| Crystal | Case | Functional | Valence band maximum below the vacuum level [eV] |
|---|---|---|---|
| MoS₂ (molybdenum disulphide) | nanosheet, +1.5% equibiaxial in-plane strain | DFT-PBE | 5.84 |